* Cu in No. 225, cleavage fracture on a (100) plane decorated with Ru_Cu substitutional defects, 3.92 Ru per nm² or 1 per 4 primitive cells of the plane, neutral cell, cut between atomic planes 1.79 Å apart: PBEsol on rescaled r²SCAN geometries (remark: the same calculation in r2SCAN missed its lab check; may be of another magnetic state) change in the relaxed work of separation per Ru atom (its segregation energy from the crystal to the new surface, negative if it embrittles) 0.69 eV, relative change in the relaxed work of separation (from the pure crystal's) 11.9 %